RPBE run on Ta9Co2S6 [P-62m] finished: density of electronic states g(E) within roughly 0.4 eV on either side of the Fermi level = 0.511 states/eV per atom
r2SCAN run on WMo3Si8 [C2/m], +1.6% (001) biaxial strain, out-of-plane dimension fixed finished: density of electronic states g(E) within roughly 0.4 eV on either side of the Fermi level = 0.105 states/eV per atom, energy relative to the unstrained structure = 11.65 meV per atom, mean in-plane stress (negative in compression) = 8.546 GPa
r2SCAN run on Ru4PdNi3Si4 [Pm], -0.5% uniaxial strain along [010] finished: density of electronic states g(E) within roughly 0.4 eV on either side of the Fermi level = 0.671 states/eV per atom, energy relative to the unstrained structure = 0.275 meV per atom, uniaxial stress σ (positive in tension) = -1.313 GPa
PBE run on HfSn3Se8 [R-3m], in the HfSn3S8 lattice (remark: doubtful) finished: density of electronic states g(E) within roughly 0.4 eV on either side of the Fermi level = 0.238 states/eV per atom
PBE run on Nb2MoRu9 [P4/mmm], -4.5% (110) biaxial strain, out-of-plane dimension fixed finished: density of electronic states g(E) within roughly 0.4 eV on either side of the Fermi level = 0.940 states/eV per atom, energy relative to the unstrained structure = 142.9 meV per atom, mean in-plane stress (negative in compression) = -38.72 GPa
PBE run on Ni4Cu3In7 [P3m1], at p = 5 GPa (remark: doubtful) finished: density of electronic states g(E) within roughly 0.4 eV on either side of the Fermi level = 0.750 states/eV per atom
revPBE run on D03 Fe3Ga [Fm-3m], non-spin-polarized finished: density of electronic states g(E) within roughly 0.4 eV on either side of the Fermi level = 2.140 states/eV per atom, energy difference E − E(FM start) = 424.6 meV per Fe atom
PBE+D3(BJ) run on HfPt3Te8 [C2/m] finished: density of electronic states g(E) within roughly 0.4 eV on either side of the Fermi level = 0.414 states/eV per atom, GH = 23.05 GPa, E_Hill = 60.52 GPa, Poisson's ratio from the Hill-averaged bulk and shear moduli = 0.312